Task: estimate the r2SCAN+U result for sodium strontium iron oxide (NaSr₃FeO₆) in R3̄c.
Answer: field gradient Vzz (Na) -2.09 ×10²¹ V/m², field gradient's asymmetry (Na) 0.00, quadrupole coupling size (Na) 5.26 MHz, highest NQR line (Na) 2.63 MHz, field gradient Vzz (Sr) -8.72 ×10²¹ V/m² and field gradient's asymmetry (Sr) 0.31

Q: What does r²SCAN give for Ba2Sr3Ge4 in P21/c?
A: The field gradient Vzz (Ba) is 10.1 ×10²¹ V/m², the field gradient's asymmetry (Ba) is 0.83, the quadrupole coupling size (Ba) is 57.7 MHz and the highest NQR line (Ba) is 32.0 MHz.

Q: What does r²SCAN give for the Y-Sc-Ag compound Y₄ScAg₃ in Pmmm?
A: The field gradient Vzz (Sc) is -3.35 ×10²¹ V/m², the field gradient's asymmetry (Sc) is 0.96, the quadrupole coupling size (Sc) is 17.8 MHz and the highest NQR line (Sc) is 3.44 MHz.

Q: What does r2SCAN+rVV10 give for hexagonal cadmium telluride?
A: The field gradient Vzz (Cd) is 0.021 ×10²¹ V/m², the field gradient's asymmetry (Cd) is 0.00, the field gradient Vzz (Te) is 0.86 ×10²¹ V/m² and the field gradient's asymmetry (Te) is 0.00.

Q: What does r²SCAN give for the Ti-Mn-Rh-Al compound TiMnRhAl in I4̄m2?
A: The field gradient Vzz (Ti) is -0.57 ×10²¹ V/m², the field gradient's asymmetry (Ti) is 0.69, the quadrupole coupling size (Ti) is 3.38 MHz, the highest NQR line (Ti) is 0.688 MHz, the field gradient Vzz (Mn) is 0.29 ×10²¹ V/m² and the field gradient's asymmetry (Mn) is 0.00.

Q: What does r2SCAN+U+rVV10 give for RbWBr6 in C2/c?
A: The field gradient Vzz (Rb) is 1.15 ×10²¹ V/m², the field gradient's asymmetry (Rb) is 0.76, the quadrupole coupling size (Rb) is 3.70 MHz, the highest NQR line (Rb) is 2.02 MHz, the field gradient Vzz (W) is 25.2 ×10²¹ V/m² and the field gradient's asymmetry (W) is 0.68.

Task: estimate the r²SCAN result for Pd₈As₂P in C2/m.
Answer: field gradient Vzz (As) -3.77 ×10²¹ V/m², field gradient's asymmetry (As) 0.79, quadrupole coupling size (As) 28.4 MHz, highest NQR line (As) 15.6 MHz, field gradient Vzz (P) -1.75 ×10²¹ V/m² and field gradient's asymmetry (P) 0.90

Q: What does r²SCAN give for Sc4ZnAl3 in R-3m?
A: The field gradient Vzz (Zn) is 0.25 ×10²¹ V/m², the field gradient's asymmetry (Zn) is 0.00, the quadrupole coupling size (Zn) is 0.746 MHz and the highest NQR line (Zn) is 0.224 MHz.

Task: estimate the r²SCAN result for Y8CuAl2 in C2/m.
Answer: field gradient Vzz (Cu) 0.60 ×10²¹ V/m², field gradient's asymmetry (Cu) 0.47, quadrupole coupling size (Cu) 3.20 MHz, highest NQR line (Cu) 1.66 MHz, field gradient Vzz (Al) 1.18 ×10²¹ V/m² and field gradient's asymmetry (Al) 0.77

Q: What does r²SCAN give for the Ca-Pd-Zn-Ga compound CaPdZnGa in R3m?
A: The field gradient Vzz (Ca) is -2.32 ×10²¹ V/m², the field gradient's asymmetry (Ca) is 0.00, the quadrupole coupling size (Ca) is 2.29 MHz, the highest NQR line (Ca) is 0.490 MHz, the field gradient Vzz (Pd) is 10.5 ×10²¹ V/m² and the field gradient's asymmetry (Pd) is 0.00.

Task: estimate the r2SCAN+rVV10 result for La3SbSe6 in Cmc21.
Answer: field gradient Vzz (Sb) -6.23 ×10²¹ V/m², field gradient's asymmetry (Sb) 0.46, quadrupole coupling size (Sb) 81.8 MHz and highest NQR line (Sb) 23.6 MHz

Task: estimate the r²SCAN result for silver gallium vanadium oxide (AgGa₂VO₆) in C2/c.
Answer: field gradient Vzz (V) 1.25 ×10²¹ V/m², field gradient's asymmetry (V) 0.09, quadrupole coupling size (V) 1.58 MHz and highest NQR line (V) 0.338 MHz

Q: What does r²SCAN give for the Y-Mn-Al compound YMnAl in Pnma?
A: The field gradient Vzz (Y) is -2.62 ×10²¹ V/m², the field gradient's asymmetry (Y) is 0.41, the field gradient Vzz (Mn) is 2.04 ×10²¹ V/m², the field gradient's asymmetry (Mn) is 0.22, the quadrupole coupling size (Mn) is 16.3 MHz and the highest NQR line (Mn) is 4.84 MHz.

Q: What does r²SCAN give for magnesium copper silicide (Mg₂CuSi₂) in C2/m?
A: The field gradient Vzz (Cu) is 1.94 ×10²¹ V/m², the field gradient's asymmetry (Cu) is 0.62, the quadrupole coupling size (Cu) is 10.3 MHz and the highest NQR line (Cu) is 5.48 MHz.

Task: estimate the r2SCAN+rVV10 result for C₁₉H₁₃BF₂N₂O₂ in Cc.
Answer: field gradient Vzz (B) -0.29 ×10²¹ V/m², field gradient's asymmetry (B) 0.71, quadrupole coupling size (B) 0.282 MHz and highest NQR line (B) 0.152 MHz

Q: What does r²SCAN give for lanthanum aluminum germanide (La₂AlGe₂) in C2/c?
A: The field gradient Vzz (La) is 3.76 ×10²¹ V/m², the field gradient's asymmetry (La) is 0.89, the quadrupole coupling size (La) is 18.7 MHz, the highest NQR line (La) is 3.68 MHz, the field gradient Vzz (Al) is -1.12 ×10²¹ V/m² and the field gradient's asymmetry (Al) is 0.97.

Q: What does r²SCAN give for tin(II) oxysulfate in P4̄2₁c?
A: The field gradient Vzz (S) is 1.50 ×10²¹ V/m², the field gradient's asymmetry (S) is 0.58, the quadrupole coupling size (S) is 2.51 MHz and the highest NQR line (S) is 1.32 MHz.

Q: What does r2SCAN+U give for Sr2MnUO6 in P21/c?
A: The field gradient Vzz (Sr) is -4.69 ×10²¹ V/m², the field gradient's asymmetry (Sr) is 0.33, the quadrupole coupling size (Sr) is 34.6 MHz, the highest NQR line (Sr) is 5.71 MHz, the field gradient Vzz (Mn) is -0.51 ×10²¹ V/m² and the field gradient's asymmetry (Mn) is 0.76.

Q: What does r²SCAN give for Ag6MgS4 in P42/nmc?
A: The field gradient Vzz (Mg) is 0.51 ×10²¹ V/m², the field gradient's asymmetry (Mg) is 0.00, the quadrupole coupling size (Mg) is 2.44 MHz, the highest NQR line (Mg) is 0.732 MHz, the field gradient Vzz (S) is 3.29 ×10²¹ V/m² and the field gradient's asymmetry (S) is 0.44.

Q: What does r2SCAN+U+rVV10 give for LiTl2CrCl6 in P-3m1?
A: The field gradient Vzz (Cr) is -0.027 ×10²¹ V/m², the field gradient's asymmetry (Cr) is 0.16, the quadrupole coupling size (Cr) is 0.097 MHz, the highest NQR line (Cr) is 0.049 MHz, the field gradient Vzz (Cl) is 9.77 ×10²¹ V/m² and the field gradient's asymmetry (Cl) is 0.18.

Q: What does r2SCAN+U give for clinopyroxene CaCoSi₂O₆?
A: The field gradient Vzz (Ca) is 4.04 ×10²¹ V/m², the field gradient's asymmetry (Ca) is 0.80, the quadrupole coupling size (Ca) is 3.98 MHz, the highest NQR line (Ca) is 0.795 MHz, the field gradient Vzz (Co) is 10.2 ×10²¹ V/m² and the field gradient's asymmetry (Co) is 0.33.

Task: estimate the r²SCAN result for lanthanum copper zinc germanide (La₂Cu₃ZnGe₄) in P4̄m2.
Answer: field gradient Vzz (La) 5.25 ×10²¹ V/m², field gradient's asymmetry (La) 0.35, quadrupole coupling size (La) 26.1 MHz, highest NQR line (La) 5.53 MHz, field gradient Vzz (Zn) -2.08 ×10²¹ V/m² and field gradient's asymmetry (Zn) 0.00

Task: estimate the r2SCAN+U result for titanium(III) oxyfluoride in P2/m.
Answer: field gradient Vzz (Ti) 7.83 ×10²¹ V/m², field gradient's asymmetry (Ti) 0.63, quadrupole coupling size (Ti) 46.8 MHz, highest NQR line (Ti) 9.61 MHz, field gradient Vzz (O) -3.52 ×10²¹ V/m² and field gradient's asymmetry (O) 0.01

Task: estimate the r²SCAN result for the Y-Ru-Sn compound YRuSn₂ in Cmcm.
Answer: field gradient Vzz (Sn) 15.4 ×10²¹ V/m² and field gradient's asymmetry (Sn) 0.27

Q: What does r2SCAN+U give for spessartine (Mn₃Al₂Si₃O₁₂)?
A: The field gradient Vzz (Mn) is -3.76 ×10²¹ V/m², the field gradient's asymmetry (Mn) is 0.24, the quadrupole coupling size (Mn) is 30.0 MHz, the highest NQR line (Mn) is 8.90 MHz, the field gradient Vzz (Al) is 0.61 ×10²¹ V/m² and the field gradient's asymmetry (Al) is 0.00.

Task: estimate the r²SCAN result for nickel nitride (Ni₈N) in Fm3̄m.
Answer: field gradient Vzz (N) 0.00 ×10²¹ V/m²

Task: estimate the r²SCAN result for the Ta-Nb-Rh compound Ta₁₄NbRh in Cmmm.
Answer: field gradient Vzz (Nb) 8.57 ×10²¹ V/m², field gradient's asymmetry (Nb) 0.36, quadrupole coupling size (Nb) 66.3 MHz, highest NQR line (Nb) 10.9 MHz, field gradient Vzz (Rh) 1.78 ×10²¹ V/m² and field gradient's asymmetry (Rh) 0.53

Task: estimate the r2SCAN+rVV10 result for mercury gallium bromide (HgGa₂Br₆) in C2/c.
Answer: field gradient Vzz (Ga) -10.2 ×10²¹ V/m², field gradient's asymmetry (Ga) 0.60, quadrupole coupling size (Ga) 42.2 MHz and highest NQR line (Ga) 22.3 MHz

Q: What does r2SCAN+rVV10 give for Tl3AgTe2 in P21/c?
A: The field gradient Vzz (Ag) is 3.93 ×10²¹ V/m² and the field gradient's asymmetry (Ag) is 0.24.

Task: estimate the r²SCAN result for the Sc-Ir-Al compound Sc₄Ir₂Al in R3̄m.
Answer: field gradient Vzz (Al) -0.69 ×10²¹ V/m², field gradient's asymmetry (Al) 0.00, quadrupole coupling size (Al) 2.45 MHz and highest NQR line (Al) 0.734 MHz

Task: estimate the r²SCAN result for Sc₄TeSe₂ in Cmcm.
Answer: field gradient Vzz (Te) 12.7 ×10²¹ V/m², field gradient's asymmetry (Te) 0.76, field gradient Vzz (Se) -3.79 ×10²¹ V/m² and field gradient's asymmetry (Se) 0.23

Task: estimate the r²SCAN result for the Ba-Ag-In-Sn compound Ba₂AgIn₄Sn₃ in P4̄m2.
Answer: field gradient Vzz (Ba) -2.52 ×10²¹ V/m², field gradient's asymmetry (Ba) 0.18, quadrupole coupling size (Ba) 14.4 MHz, highest NQR line (Ba) 7.22 MHz, field gradient Vzz (Ag) -5.37 ×10²¹ V/m² and field gradient's asymmetry (Ag) 0.00